We ran PBE on Al₃As₂Sb (space group P3m1, no. 156) (-4.5% biaxial strain in the (11-20) plane) and found that its lattice strain perpendicular to the (112̄0) planes is 3.244 %.
When KFeF₃ (space group P4/mmm, no. 123) (+4.5% shear strain between [001] and [110]) is calculated with PBEsol, the mean nearest-neighbor separation is 2.207 Å, the min. K–1NN distance is 2.856 Å and the maximum first-shell K–neighbour separation r_max is 2.949 Å.